## B substituting for Si near the interface of HfO$_2$/SiO$_2$ on Si$_{0.75}$Ge$_{0.25}$(001) pseudomorphically strained to Si, 0.0 Å from interface 1 into the Si$_{0.75}$Ge$_{0.25}$, whose upper (001) face abuts SiO$_2$
HISS results
remark: one site in one model; the same calculation in HSE06 missed its lab check
0/-1 CTL relative to the Si$_{0.75}$Ge$_{0.25}$ VBM: 0.60 eV